crystal; space group; system; method; result
Pt1 Ru1; P4/nmm; neutral Ru vacancy, supercell of 36 atoms; HSE12; density of states within about 0.4 eV of the Fermi energy 0.657 states/eV per atom
Co3 Nb2 Ru1(101̄0) slab; P6₃/mmc; 4.1 Å slab; DFT-r2SCAN; surface energy per unit area 2.57 J m-2